At the optB88-vdW//rev-vdW-DF2 level, the PtI(a) → Pt(a) + I(a) dissociation step on the Pt(111) facet (remark: this method puts whole depositions too far uphill) shows an energy change of the surface reaction, each species adsorbed on its own of 0.18 eV.

At the ωB97M-V/SMD//B3LYP-D4 level, the second intermediate in the aqueous oxidation of the In-As bond of In(OH)2(H2O)-AsH2 (a cluster model of InAs) by H2O2 with H3O⁺ (3 further explicit waters, etchant at 1 mol/L, its parts already together, multistep oxidation; at this point: with the bond whole and a new group other than water on the metal after the oxidant has split) shows a WBI of the In–As bond to the leaving group of 0.49, a net atomic charge of the indium centre from intrinsic atomic orbitals of 1.47 e and an IAO charge on the leaving As of 0.76 e.